Computed values

Formula  Symmetry  Functional  Result  observed
orthorhombic Cd₄P₂I₃  Pbca, No. 61  HSE06, corrected for spin-orbit coupling  calculated band gap 2.23 eV  -
trigonal titanium dibromide (TiBr₂)  P3̄m1, No. 164  LAK  volume 28.1 Å³ per atom  -
orthorhombic rubidium tetrachlorocuprate (Rb₂CuCl₄)  Cmce, No. 64  vdW-DF-cx  formation energy -1.52 eV per atom  -
B2 RhGa  Pm3̄m, No. 221  AM05  lattice constant a 2.991 Å  a = 3.006 Å (B2)